First-principles data

Calculations on a Zn atom (bonded to 4 O; 3.84 Å from the defect) at an O vacancy holding two H (charge +2; as one H on metal and a hydroxyl; the missing O was bonded to 2 Ga and 2 Zn; nearest metals Zn at 1.5 Å, Ga at 1.9 Å, Zn at 2.2 Å, Ga at 2.3 Å and Ga at 3.3 Å) in a-InGaZnO (In:Ga:Zn = 1:3:2) with r2SCAN (remark: not checked against measurements; a learned potential made the glass; without the cell's charged background, about 0.2 eV higher per unit of positive charge; with the core hole its sign may differ) yield an initial-state Zn 1s binding-energy shift (relative to its element's mean in the defect-free film) of -0.32 eV and an initial-state Zn 1s binding-energy shift (relative to the same atom without the defect) of -0.13 eV.